DFT results

With PBE, we obtain for TiSi2O6 (C2) an average volume per atom of 15 A^3/atom.

With LDA, we obtain for ordered Sc0.6In0.2Al0.2N (R3m, no. 160) (+1.2% (0001) biaxial strain) an average volume per atom of 11 A^3/atom.